Computed values

r2SCAN run on AlB2-type scandium diboride (P6/mmm) finished: electronic DOS in a window of about ±0.4 eV centered on the Fermi energy = 0.273 states/eV per atom, Drude plasma energy ħω_p averaged over directions = 5.590 eV, in-plane Drude plasma frequency = 5.715 eV, c-axis Drude plasma frequency = 5.330 eV, directionally averaged resistivity–mean free path product = 10.52 10⁻¹⁶ Ω m², product of resistivity and electron mean free path in the ab plane = 9.918 10⁻¹⁶ Ω m²
HSE06 run on HfTa4Mo (P-1) finished: electronic DOS in a window of about ±0.4 eV centered on the Fermi energy = 0.885 states/eV per atom
PBEsol run on Ca2Y6Ga3Si (I4mm) finished: electronic DOS in a window of about ±0.4 eV centered on the Fermi energy = 0.877 states/eV per atom, polycrystalline shear modulus in the Voigt-Reuss-Hill approximation = 22.86 GPa, Hill Young's modulus EH = 58.44 GPa, single-crystal elastic constant C11 = 76.45 GPa, single-crystal elastic constant C12 = 15.70 GPa, single-crystal elastic constant C13 = 38.48 GPa
r²SCAN+rVV10 run on PtNi4 (I4/m) finished: electronic DOS in a window of about ±0.4 eV centered on the Fermi energy = 1.152 states/eV per atom, spin polarization near the Fermi level = -71.92 %, largest atomic spin magnetic moment = 0.784 Bohr magnetons
HSE06 run on HfTaTi4 (C2/m) finished: electronic DOS in a window of about ±0.4 eV centered on the Fermi energy = 0.772 states/eV per atom
rev-vdW-DF2 run on La2CuAgPt4Zn4 (P2/m) finished: electronic DOS in a window of about ±0.4 eV centered on the Fermi energy = 0.439 states/eV per atom
PBEsol run on YZrSn2 (Pm) finished: electronic DOS in a window of about ±0.4 eV centered on the Fermi energy = 0.453 states/eV per atom, frequency of the highest optical mode at Γ in the computed cell = 214.7 cm^-1
r²SCAN+SOC run on Pd9AgAu2 (P-3m1) finished: electronic DOS in a window of about ±0.4 eV centered on the Fermi energy = 1.152 states/eV per atom, ΔH_mix relative to Pd3Ag (Pm-3m) and Pd3Au (Pm-3m) = -2.912 meV atom⁻¹